First-principles data

r2SCAN on r2SCAN+rVV10 geometries run on adsorbate-free wurtzite-type ZnO(101̄0), surface Zn atom (bonded to 3 O, and to N of the adsorbate; 0.1 Å below the adsorbate-free surface's top heavy atom; one of 2 alike) beside the adsorbed product of the step Hf(NEtMe)4 → Hf(NEtMe)3* + NEtMe*, surface coverage 0.75 nm⁻² (remark: the product may have lower forms) finished: ground-state Bader charge of Zn = 1.23 e, final-state partial charge on Zn from Bader analysis, including the charge of the core hole = 1.80 e, CLS_max − CLS_min for Zn 2p3/2 over like atoms (initial state) = 0.09 eV